Simulation summary

| formula | symmetry | system | method | work function [eV] |
|---|---|---|---|---|
| UMoC₂ | No. 62 | (010)-oriented surface, 7.9-Å-thick slab | HSE06 | 3.32 |